First-principles data

crystal, case, functional, remark, "change in ionisation energy from the bare film (from the bulk band edge, mean of both faces) [eV]"
"slab model of the orthorhombic Pca21 HfO2 (101) surface (free-standing, 8 cation layers)", "P ∥ c, 3 H2O(ads) per face, 36 Å² cell", one-shot HSE06 on r2SCAN+rVV10 orbitals and geometries, not checked against measurements; it may have no barrier to the lower form; sensitive to the arrangement of H; only metastable, -0.80